Computed values

* KCuMnS2 in I-4m2: DFT (PBEsol) magnetization M 1.0 μB/atom
* FeCo2Ni5 in Pm: LAK magnetization M 1.3 μB/atom
* hexagonal RhCo in P6_3/mmc, (10-10) facet, 4.6 Å slab: DFT (PBE) magnetization M 1.3 μB/atom
* tetragonal TiReFeCo in P4mm, (110) facet, 4.2 Å slab: DFT-LDA (remark: doubtful) magnetization M 0.6 μB/atom
* B2 CoFe in Pm-3m, (110) surface, 8.0 Å film: r2SCAN meta-GGA magnetization M 2.4 μB/atom
* CoTi, (110) film, about 8 Å thick: DFT (PBE) magnetization M 0.1 μB/atom
* L11 NiCu in R-3m, (11-20) surface, 7.5 Å film: DFT (PBE) magnetization M 0.2 μB/atom
* CoZn in P6/mmm, (10-10) surface, 15.5 Å film: DFT (PBE) magnetization M 0.7 μB/atom
* rhombohedral CoRu in R-3m, (11-20) facet, 5.2 Å slab: DFT (PBEsol) (remark: doubtful) magnetization M 0.7 μB/atom
* CrTiHfN3 in Imm2: HSE03 magnetization M 0.4 μB/atom
* tetragonal LiMnAs in P4/nmm, (100) facet, 9.6 Å slab: DFT (PBE) (remark: not the ground state) magnetization M 0.7 μB/atom
* rhombohedral PdNi4 in R-3m, (10-11) facet, 6.6 Å slab: DFT (PBEsol) magnetization M 0.6 μB/atom
* trigonal K2RhF6 in P-3m1: DFT (PBEsol) magnetization M 0.1 μB/atom
* tetragonal BaSrRuSnO6 in I-4: DFT (PBE) magnetization M 0.2 μB/atom
* cubic CuRu3 in Pm-3m: DFT (PBEsol) magnetization M 0.4 μB/atom
* Co3Ru in P63/mmc, (0001) surface, 8.0 Å film: DFT (PBE) magnetization M 0.9 μB/atom
* trigonal EuZn2PAs in P3m1, (11-20) facet, 4.1 Å slab: DFT (PBEsol) magnetization M 1.4 μB/atom
* bcc Fe in Im-3m, (110) facet, 12.0 Å slab: DFT (PBEsol) magnetization M 2.3 μB/atom
* FeSb2, (010) slab, ≈10-Å-thick layer: revPBE magnetization M 0.5 μB/atom
* orthorhombic CrFe2 in Fmmm, (001) facet, 11.8 Å slab: DFT (PBEsol) (remark: not the ground state) magnetization M 1.2 μB/atom
* FeCo4 in C2/m, (100) surface, 7.1 Å film: DFT (PBE) magnetization M 1.9 μB/atom
* CdCl2-type CoCl2, two-dimensional structure, 3-layer slab: rev-vdW-DF2 magnetization M 1.0 μB/atom
* Ag, (001) slab, about 10 Å thick, with iron in place of the outermost silver: DFT (PBEsol) magnetization M 1.2 μB/atom
* orthorhombic Fe2PtNi in Pmmm, (110) facet, 8.5 Å slab: DFT-LDA magnetization M 1.6 μB/atom